Al$_4$B$_3$P$_7$ (Cm), (001) plane strained biaxially by -0.5% by GGA-PBE (remark: doubtful) -> CBM effective mass 0.42 mₑ